DFT results

Task: estimate the rev-vdW-DF2//r2SCAN+rVV10 result for the etch step CF4(g) → CF3 (near the surface, with no covalent bond to it) + F (on 1 Ga) (CF4 breaking its C-F bond) on bare GaP(110) (1.25 nm² cell) (remark: not checked against measurements; a spin crossing wasn't calculated; its electronic state is in doubt).
Answer: reverse activation energy 0.02 eV

Q: What does LC-ωPBE give for a threefold-coordinated Si atom with one dangling bond and three Si neighbours, near the interface between HfSiO4 and Si(001) (0.6 Å into the Si from interface 1, the upper (001) face of Si against HfSiO4, total charge 0, reaction: Si• + HCl → Si-Cl + H) (remark: one path at one site in one model; not checked against measurements)?
A: The reaction energy referenced to isolated reactants, with the products fully separated is 1.06 eV.

Q: What does r²SCAN give for a Se_Si-Se_Si pair in diamond cubic Si (in its lowest form at each charge)?
A: The ε(2+/+) − Ev is 0.40 eV, the dε(+2/+1)/dP, referenced to the VBM is -9 meV/GPa and the linear pressure coefficient of E_CBM − ε(+2/+1) is -9 meV/GPa.

Task: estimate the r2SCAN+rVV10 result for perovskite-phase SrTiO3 with Ba occupying 2 of the Sr sites and Zr occupying 2 of the Ti sites in 8 formula units (one quasi-random cell, stress-free, space group Cc, pseudocubic axes a ≤ b ≤ c) (remark: this method missed its lab check; the cell is polar, so this may be a frozen ferroelectric's response; omits the quantum motion that keeps real SrTiO3 non-polar).
Answer: soft-mode frequency along the a axis 185 1/cm, soft TO mode frequency for E ∥ b 185 1/cm, soft-mode frequency along the c axis 155 1/cm, fraction of the a-axis ionic permittivity due to the soft mode 0.15, relative weight of the soft mode in the phonon part of the permittivity (E ∥ b) 0.15 and fraction of the c-axis ionic permittivity due to the soft mode 0.10

Q: What does HSE06-D3(BJ)//r2SCAN+rVV10 with a ωB97M-V cluster correction give for the reaction O-AlEt2* + N2H4 → O-AlEt(NHNH2)* + C2H6 (co-reactant's ligand exchange; following O-H* + AlEt3 → O-AlEt2* + C2H6; the grafted Al is bonded to one O and one OH of the surface) on (101) surface of α-cristobalite SiO2 with 4.9 Q³ silanols per nm² (1.63 nm² cell) (remark: not checked against measurements)?
A: The E(separated products) − E(separated reactants) is -0.57 eV, the reaction energy ΔE from non-interacting reactants to adsorbed products, desorption not included is -0.85 eV and the desorption energy of the gaseous byproduct is 0.28 eV.

Task: estimate the r2SCAN ΔSCF on r2SCAN+rVV10 geometries result for a surface O atom (bonded to 2 Zr, and to Ti of the adsorbate; 0.1 Å above the adsorbate-free surface's top heavy atom) beside intact adsorbed Ti(NMe2)4 on bare monoclinic ZrO2(-111) (coverage 0.75 per nm²) (remark: its lab check passed, but had no case like this).
Answer: O 1s binding energy (referenced to the vacuum level of the adsorbate-free surface, calibrated to one measured line) 534.49 eV, ΔBE(O 1s) vs. the substrate peak -0.66 eV, O 1s core-level shift excluding final-state screening, relative to the same line of the substrate -0.57 eV and O 1s core-level shift from the substrate line (final-state part only) -0.09 eV

Task: estimate the LAK on r2SCAN geometries result for an O atom (bonded to 3 In; 2.98 Å from the defect) at an O vacancy holding one H (charge -1; as H on metal; the missing O was bonded to 2 In and 2 Zn; nearest metals Zn at 2.0 Å, In at 2.0 Å, Zn at 2.2 Å, In at 2.4 Å and Zn at 3.1 Å) in amorphous In-Ga-Zn-O (In:Ga:Zn = 5:1:6) (remark: such values missed their lab check; a learned potential made the glass; it may ionize in a larger cell; metals trap two of the electrons, and in HSE06 such forms are almost never as stable as charge +1).
Answer: C_Q(¹⁷O) 4.39 MHz

Q: What does harmonic transition-state theory on rev-vdW-DF2 give for the reaction MoCp(CO)2(NO)* → Mo(CO)2(NO)* + (Cp)* on Mo(321) precovered with 10.8 O per nm² (1.67 nm² cell) (remark: this method missed its lab check on clean surfaces' barriers; the surface itself rearranges; the layer rearranges into a higher form than its reference, and a lower one may exist; only an estimate, as no saddle converged; may be too fast, as any rise to the separated fragments isn't counted)?
A: The log10 k_fwd (s⁻¹) at 200 °C is -13.3, the log10 k_fwd (s⁻¹) at 300 °C is -8.6, the log10 k_fwd (s⁻¹) at 400 °C is -5.2 and the log10 of the reactive sticking coefficient at 300 °C, neglecting site blocking by the layer is -3.1.

Task: estimate the RPBE//rev-vdW-DF2 result for the reaction AlH2(N(CH3)2)* → AlH2* + N(CH3)2* on Al/Cu-terminated θ-CuAl2(101) (remark: this method puts whole depositions too far uphill).
Answer: ΔE_rxn (species adsorbed separately) 0.29 eV

Q: What does rev-vdW-DF2 give for HBr on Si-terminated Mo3Si(110) with 7.4 Br atoms per nm² preadsorbed (1.35 nm² cell) (remark: this method missed its lab check on clean surfaces)?
A: The adsorption energy (negative values indicate binding) is -0.25 eV.

Q: What does r2SCAN-D4//ωB97X-D3(BJ) give for the gas-phase dissociative electron attachment e⁻ + YPhCl2 → YCl2 + Ph⁻ (remark: not checked against measurements)?
A: The thermochemical threshold at 0 K is 2.40 eV.

Q: What does r2SCAN+rVV10 give for polar orthorhombic (Pca21) ZrO2 with Sr on 6.25% of the cation sites and Ta on 12.5% of the cation sites (stress-free, one quasi-random Zr26Ta4Sr2O64 cell, uniform polarization reversal with oxygen crossing the cation planes, through Pbcm)?
A: The mean anion–cation relative displacement is 0.781 Å and the path-averaged Z* per anion is -2.00 e.

Q: What does HSE06-D3(BJ) on r2SCAN+rVV10 geometries give for a parallel bilayer of MgCl2 midway between AbC AbC and AbC BcA stacking (sites lettered from the bottom, anions in capitals) (remark: not checked against measurements; sensitive to the layer spacing, which this method didn't relax)?
A: The bilayer energy minus that of the AbC AbC stacking sequence is 10.80 meV per unit cell.

Q: What does r²SCAN give for the bound He–vacancy pair, with the vacancy on the Co site, in cubic CoSi2 (#225) (He next to 8 Si and 5 Co) (remark: not checked against measurements; a site further from the vacancy may bind it more)?
A: The binding energy Eb between the vacancy and the He interstitial (zero-point vibrations omitted, positive if binding is favourable) is -0.03 eV and the vacancy trapping energy of interstitial helium with zero-point correction (positive when trapping is favorable) is -0.03 eV.

Q: What does r2SCAN+rVV10 give for the band of the symmetric Hf-F stretch of F bonded to two Hf (one mode per cell) on HfO2 (amorphous, F coverage 6.7 nm⁻²) (1.2 nm² cell) (remark: one small patch, and a learned potential made the glass)?
A: The d_avg of the bonds involved in the stretching mode is 2.110 Å and the interatomic force constant along the bond axis, from the Cartesian Hessian is 7.1 eV/Å².

Q: What does rev-vdW-DF2//r2SCAN+rVV10 give for EtSH adsorbed on bare diamond(100), with symmetric dimers (2×1) (coverage 0.99 per nm², intact) (remark: the same calculation in r2SCAN+rVV10 missed its lab check; at best metastable, as a reacted form is lower in r2SCAN+rVV10)?
A: The E_ads (negative for stable adsorption) is -0.56 eV.

Task: estimate the RPBE on r2SCAN geometries result for vacancy-mediated migration of zirconium in orthorhombic Ni2Si (#62) (on Ni's site, paired with a vacancy of Ni, axes b < a < c) (remark: the same calculation in r2SCAN missed its lab check; an upper bound).
Answer: activation energy for diffusion with a frozen-in vacancy concentration 1.26 eV

Task: estimate the transition-state theory on rev-vdW-DF2//r2SCAN+rVV10 result for the etch step (*Ge)Ge(OH)3 + H2O(g) + NH3(g) → *GeH + Ge(OH)4(g) + NH3(g) (H2O breaking the last Ge-Ge back bond, with NH3 as the proton's relay; once the site has reacted with 2 H2O) on H-Ge(111) surface with each top Ge atom singly terminated (1.25 nm² cell) (remark: r2SCAN+rVV10 missed its lab check on barriers).
Answer: log10 of the forward rate constant (s⁻¹) at 25 °C, starting from the adsorbed reactant -4.5, log10 of the forward rate constant (s⁻¹) at 250 °C, starting from the adsorbed reactant 2.3 and log10 of the forward rate constant (s⁻¹) at 600 °C, starting from the adsorbed reactant 5.8

Q: What does DD-r2SCAN give for a Mg_Si-Mg_Si pair in 4H-SiC (in its lowest form at each charge) (remark: the spin is unsure; not checked against measurements)?
A: The lowest eigenvalue of the elastic dipole tensor in charge state -1, with the Fermi level at the VBM (positive for lattice expansion) is 18.0 eV, the intermediate principal value of the elastic dipole tensor (positive = expansive) for charge state -1, Fermi level at the VBM is 21.9 eV and the largest principal value of the elastic dipole tensor in charge state -1 with the Fermi level at the VBM (positive for lattice expansion) is 27.0 eV.

Task: estimate the HISS result for O_i near the HfO2/SiO2/Si0.75Ge0.25(001) interface (Si0.75Ge0.25 strained to Si) (0.9 Å into the amorphous SiO2 from interface 1, the upper (001) face of Si0.75Ge0.25 against SiO2, bonded to 2 Si at charge 0, bonded to 2 Si at charge -2) (remark: one site in one model; one charge is only metastable; its rebonding leaves an atom further out short of a bond; the defect moves or rebonds away from this site; not converged with the cell's size; its depth differs with its charge; the same calculation in HSE06 missed its lab check).
Answer: -1/-2 trap level above the Si0.75Ge0.25 valence band edge -1.59 eV

Q: What does r2SCAN+rVV10 give for Hf0.5Zr0.5O2:Er (Pca2₁, 6.25% cation-site substitution, 1.56% of O sites vacant for charge balance) ((001) film at -2% biaxial strain, one quasi-random Hf15Zr15Er2O63 cell, uniform polarization reversal with the polar and spacer layers swapping roles) (remark: 4f levels left out)?
A: The V/N_cation at the transition state is 32.89 Å3 and the calculated Eg (at the transition state) is 4.06 eV.

Task: estimate the RPBE ΔSCF on r2SCAN+rVV10 geometries result for a surface Cu atom (bonded to 9 Cu, and to C of the adsorbate; 0.1 Å above the adsorbate-free surface's top heavy atom; one of 3 alike) beside the adsorbed product of the step AlMe3 → AlMe2* + Me* on bare Cu(111) surface (coverage 1.14 per nm²) (remark: its lab check passed, but had no case like this; the product may have lower forms).
Answer: Cu 2p3/2 binding energy (referenced to the Fermi level, calibrated to one measured line) 932.64 eV and ΔBE(Cu 2p3/2) vs. the substrate peak -0.17 eV

Q: What does r²SCAN give for a Ga atom (bonded to 4 O; to 5 O without the defect; 3.81 Å from the defect) at an O vacancy (charge +2; the missing O was bonded to 4 Ga; nearest metals Ga at 2.2 Å, Ga at 2.3 Å, Ga at 3.1 Å, Ga at 3.1 Å and Ga at 3.1 Å) in amorphous indium-gallium oxide (1:5 In:Ga) (remark: not checked against measurements; a learned potential made the glass; includes a lasting rearrangement of the glass; without the cell's charged background, about 0.2 eV higher per unit of positive charge; with the core hole its sign may differ)?
A: The Ga 1s BE shift (initial state only) vs. mean Ga BE of the defect-free film is -0.17 eV and the initial-state chemical shift of the Ga 1s XPS binding energy from the same atom's defect-free value is 0.07 eV.

Task: estimate the PBEsol on HSE06 geometries result for Li on Ga's site next to interstitial Be in wurtzite GaN (P63mc) (charge +1, spin 1/2, about Cs symmetry, nucleus: Ga with 4 N at 1.89 to 2.03 Å and 1 Li at 2.28 Å, 2.03 Å from the atom with the most spin).
Answer: ⁶⁹Ga quadrupole coupling constant 26.8 MHz and atomic spin population (Voronoi partitioning) 0.002 electrons